We ran HSE06 + SOC on hole-type charge carriers in Ca2GaNbO6 (space group C2/m) and found that its S (600 K, doping 1e+18 cm⁻³) is 727 μV/K, its S (600 K, doping 1e+19 cm⁻³) is 529 μV/K, its S (600 K, doping 1e+20 cm⁻³) is 333 μV/K and its S (600 K, doping 1e+21 cm⁻³) is 158 μV/K.

We ran r²SCAN + SOC on hole-type charge carriers in Li3LaBi2 (space group P-3m1) (remark: The undoped crystal's own electrons and holes change the coefficient by 10 μV/K or more up to 10¹⁹ per cm³ at 300 K, up to 10²⁰ at 600 K and up to 10²⁰ at 900 K, and the second set's often at heavier doping and lower temperature too. Those values, of which some even have their sign reversed, hang on the overlap, and on giving electrons and holes the same relaxation time. r2SCAN can close a real gap. HSE06 gives these bands no gap) and found that its S (600 K, doping 1e+18 cm⁻³) is -14 μV/K, its S (600 K, doping 1e+19 cm⁻³) is 6 μV/K, its S (600 K, doping 1e+20 cm⁻³) is 106 μV/K and its S (600 K, doping 1e+21 cm⁻³) is 55 μV/K.

We ran HSE06 + SOC on hole-type charge carriers in KLa2NbO6 (space group C2/m) (remark: The holes are so heavy that they may hop rather than move in bands, which the calculation assumes) and found that its S (600 K, doping 1e+18 cm⁻³) is 813 μV/K, its S (600 K, doping 1e+19 cm⁻³) is 614 μV/K, its S (600 K, doping 1e+20 cm⁻³) is 416 μV/K and its S (600 K, doping 1e+21 cm⁻³) is 217 μV/K.

We ran HSE06 + SOC on hole-type charge carriers in Ir3Ge7 (space group Im-3m) and found that its S (600 K, doping 1e+18 cm⁻³) is 50 μV/K, its S (600 K, doping 1e+19 cm⁻³) is 51 μV/K, its S (600 K, doping 1e+20 cm⁻³) is 57 μV/K and its S (600 K, doping 1e+21 cm⁻³) is 47 μV/K.